Calculated properties

## CdI2, sheet, +0.75% biaxial strain in its plane
HSE results
calculated Eg: 3.5 eV

## ScCu2GaO4 (#164), at a pressure of 6 GPa
GGA-PBEsol results
calculated Eg: 1.2 eV